r²SCAN predicts that the (100) surface of In4AlAs2Sb3 (Imm2) (6.6 Å film) has an electron affinity χ of 4.52 eV. r²SCAN gives SrS₂(010) surface (C2/c, No. 15) (film 9.0 angstroms in thickness) an electron affinity χ of 2.85 eV. r2SCAN+D3(BJ)-ATM gives an isolated sheet of LiInI₄O₁₂ (P1̄, No. 2) (1 ML) an electron affinity χ of 3.48 eV. HSE06+D3 predicts that a sheet of Mg2Al2S2Se3 (P-3m1) (2 layers) has an electron affinity χ of 2.87 eV. In the lab, GaP (cubic, F-43m) shows an electron affinity of 3.8 eV. SCAN+rVV10 predicts that GaP(001) surface (P4₂/mnm, No. 136) (film 5.8 angstroms in thickness) has an electron affinity χ of 4.80 eV. r²SCAN predicts that an isolated sheet of Sb₂S₃ has an electron affinity χ of 4.08 eV. r²SCAN predicts that ordered In₀.₆Al₀.₄P₀.₈As₀.₂(100) surface (C2, No. 5) (film 4.5 angstroms in thickness) has an electron affinity χ of 4.48 eV. GGA-PBEsol gives Bi substituting for Pt (next to 3 Se and 3 Te) in a sheet of Pt3Se4Te2 (1 in 9) (remark: doubtful) an electron affinity χ of 4.72 eV. r2SCAN+D3(BJ) gives NaCNS(110) surface (Pnma, No. 62) (film 9.6 angstroms in thickness) an electron affinity χ of 1.58 eV. GGA-PBEsol predicts that NaInSe₂(112̄0) surface (R3̄m, No. 166) (film 4.0 angstroms in thickness) has an electron affinity χ of 3.39 eV. r2SCAN+D3(BJ) predicts that the (100) surface of Rb2NbO3F (I4mm) (8.0 Å film) has an electron affinity χ of 0.90 eV. HSE06+D3 predicts that an isolated sheet of TiP₂O₆F₂ (P3̄, No. 147) (1 ML) has an electron affinity χ of 4.74 eV. LDA predicts that a sheet of MnIrCl6 (C2) (1 layer) has an electron affinity χ of 6.22 eV. LDA predicts that a sheet of ZrSnSe4 (Cmc21) (1 layer) has an electron affinity χ of 4.31 eV. GGA-PBEsol predicts that a sheet of PbAt2 (R-3m) (2 layers) has an electron affinity χ of 4.00 eV. LDA predicts that a sheet of SrPbZn2O2S2 (P3m1) (1 layer) (remark: doubtful) has an electron affinity χ of 6.10 eV. mBEEF gives NaZnAsO₄(100) surface (I4̄, No. 82) (film 12.8 angstroms in thickness) an electron affinity χ of 4.27 eV. rSCAN gives an isolated sheet of ordered InSe₀.₇₅S₀.₂₅ (remark: doubtful) an electron affinity χ of 4.36 eV. HISS predicts that As replacing S (site 2 of 2) in a sheet of ordered MoSSe₀.₅Te₀.₅ (with 12.5% arsenic) (remark: doubtful) has an electron affinity χ of 4.91 eV. r²SCAN gives the (100) surface of NaAgF2 (C2/m) (13.6 Å film) an electron affinity χ of 3.68 eV. GGA-PBEsol gives ordered Rb₀.₈K₀.₂F(100) surface (I4/mmm, No. 139) (film 5.9 angstroms in thickness) an electron affinity χ of 1.04 eV. r²SCAN gives CuSO₄(101) surface (P4̄2c, No. 112) (film 3.9 angstroms in thickness) an electron affinity χ of 6.71 eV. TM predicts that ordered AlP₀.₈As₀.₂(010) surface (Cm, No. 8) (film 5.8 angstroms in thickness) has an electron affinity χ of 5.11 eV. HSE predicts that the (001) surface of Cs2AgCl (Cmcm) (14.6 Å film) has an electron affinity χ of 1.69 eV. HSEsol predicts that Pb₄SnSe₂Te₃(100) surface (I4mm, No. 107) (film 8.9 angstroms in thickness) has an electron affinity χ of 3.81 eV. HSE gives ordered Cd₀.₂₅Hg₀.₅Zn₀.₂₅S(100) surface (I4̄2m, No. 121) (film 5.7 angstroms in thickness) an electron affinity χ of 4.71 eV. HSE06+D3 gives a sheet of SrTl2O2 (R-3m) (3 layers) an electron affinity χ of 2.78 eV. HSE predicts that Cs₂RuO₂Cl₄(100) surface (I4/mmm, No. 139) (film 7.2 angstroms in thickness) has an electron affinity χ of 4.35 eV. LDA gives Zn₃SeTe₂(101̄0) surface (P6₃mc, No. 186) (film 3.6 angstroms in thickness) an electron affinity χ of 3.42 eV. HSE predicts that the (100) surface of Zn4O3S (I-42m) (11.9 Å film) has an electron affinity χ of 3.95 eV. r²SCAN predicts that a (110) film of Cs2Ga2As2O (about 8 Å thick (on the ordered crystal's own axes), with K for the outermost Cs) has an electron affinity χ of 2.02 eV. HSE predicts that an isolated sheet of ordered In₀.₅Ga₀.₅Te (remark: doubtful) has an electron affinity χ of 3.84 eV.